Task: estimate the DFT-PBEsol result for CsRb<sub>2</sub>SbF<sub>6</sub> in R3 (remark: doubtful).
Answer: hole effective mass m<sub>h</sub>* harmonically averaged over directions 4.183 m_0

Task: estimate the DFT-PBEsol result for ScSeH in P-6m2.
Answer: hole effective mass m<sub>h</sub>* harmonically averaged over directions 0.089 m_0, G<sub>Hill</sub> 82.37 GPa, Young's modulus E in the Hill approximation 194.7 GPa, stiffness matrix element C11 206.7 GPa and stiffness matrix element C12 53.62 GPa

Q: What does DFT-r2SCAN give for YCuOS in R-3m?
A: The hole effective mass m<sub>h</sub>* harmonically averaged over directions is 0.855 m_0.

Q: What does DFT-r2SCAN give for Rb2CdF4 in I4/mmm?
A: The hole effective mass m<sub>h</sub>* harmonically averaged over directions is 1.016 m_0.